Computed values

With HSE06, we obtain for WMo₂Al in Ama2, orthorhombic (remark: doubtful: it includes the strain energy of another functional's geometry) a formation energy of -0.18 eV/atom.

Calculations on TaMn₄Os in F4̄3m, cubic with r2SCAN+rVV10 yield a formation energy of 0.08 eV/atom.

With r2SCAN, we obtain for SrGe3Si in I4mm a formation energy of -0.14 eV/atom.

Calculations on LuTiSbO₆ in P312, trigonal with SevenNet-0 (machine-learned potential) yield a formation energy of -2.66 eV/atom.

Calculations on Mg2Sc2Pt4B in I4/mmm with r2SCAN+SOC yield a formation energy of -0.81 eV/atom.

Calculations on TaPO in P2₁/c, monoclinic with PBEsol yield a formation energy of -1.45 eV/atom.

With HSE06, we obtain for MoZn₅ in Cmmm, orthorhombic a formation energy of 0.03 eV/atom.

With PBEsol, we obtain for La5Lu3O12 in Pm a formation energy of -3.38 eV/atom.

With HSE06, we obtain for PdInSn in P4₂/mmc, tetragonal a formation energy of -0.52 eV/atom.

With rMS-RPBEl, we obtain for TaNi in P4/mmm, tetragonal a formation energy of -0.16 eV/atom.

Calculations on Pb₄CdS₃Se₂ in R3m, rhombohedral with AM05 yield a formation energy of -0.50 eV/atom.

Calculations on CdZn₃SeTeS₂ in Pmm2, orthorhombic with HSE06 yield a formation energy of -0.79 eV/atom.

Calculations on Sc₈SiC₅ in I4̄, tetragonal with r2SCAN yield a formation energy of -0.61 eV/atom.

Calculations on Y4Te3S4 in C2/m with r2SCAN+D3(BJ)-ATM (remark: doubtful: it includes the strain energy of another functional's geometry) yield a formation energy of -2.06 eV/atom.

With MS0, we obtain for Mg3Cd3S4Te2 in P3m1 a formation energy of -0.90 eV/atom.

Calculations on YSc₂In₂N₅ in Cm, monoclinic with MACE-MPA-0 (machine-learned potential) yield a formation energy of -1.00 eV/atom.

Calculations on Rb2H2Te in C2/c with optB86b-vdW (remark: doubtful: it includes the strain energy of another functional's geometry) yield a formation energy of -0.65 eV/atom.

With r2SCAN+D3(BJ), we obtain for ScSb₃SeTe₅ in R3m, rhombohedral a formation energy of -0.50 eV/atom.

With SCAN, we obtain for cubic TiS2 in Fd-3m (remark: doubtful: it includes the strain energy of another functional's geometry) a formation energy of -1.50 eV/atom. Experiment gives TiS2 (hexagonal, P-3m1) a formation enthalpy of -407.1 kJ/mol (298 K).

With HSE06, we obtain for Na2SnCl4F2 in C2/m a formation energy of -1.86 eV/atom.

With SevenNet-l3i5 (machine-learned potential), we obtain for Ce2Co2Si3Ge3 in C2 a formation energy of -0.65 eV/atom.

Calculations on Ag2CaSiTe4 in I-42m with r2SCAN+SOC (remark: doubtful: it includes the strain energy of another functional's geometry) yield a formation energy of -0.49 eV/atom.

Calculations on ZrRuCl₆ in P31m, trigonal with LDA yield a formation energy of -1.51 eV/atom.

Calculations on Ba₃NiO₄ in R3̄c, rhombohedral with r2SCAN+rVV10 yield a formation energy of -2.43 eV/atom.

With HSE06, we obtain for Ta₄GaInC₂ in P6̄m2, hexagonal (remark: doubtful: it includes the strain energy of another functional's geometry) a formation energy of -0.58 eV/atom.

Calculations on Mg₄IrPtIn₂ in P6̄m2, hexagonal with r2SCAN+SOC yield a formation energy of -0.48 eV/atom.

Calculations on ScAs₃Se₄Te₂ in Cm, monoclinic with LDA (remark: doubtful: it includes the strain energy of another functional's geometry) yield a formation energy of -0.40 eV/atom.

Calculations on In₄GaP₂Sb₃ in R3m, rhombohedral with LDA yield a formation energy of -0.12 eV/atom.

With GAM, we obtain for BaSrCdCl6 in Imm2 (remark: doubtful: it includes the strain energy of another functional's geometry) a formation energy of -1.94 eV/atom.

Calculations on RuNiIr in I4mm, tetragonal with rev-vdW-DF2 yield a formation energy of 0.06 eV/atom.

With MACE-MPA-0 (machine-learned potential), we obtain for Zr₅NbC₂N₄ in Amm2, orthorhombic a formation energy of -1.00 eV/atom.

Calculations on LiRbS in P4₂/mmc, tetragonal with PBEsol+D3 yield a formation energy of -1.05 eV/atom.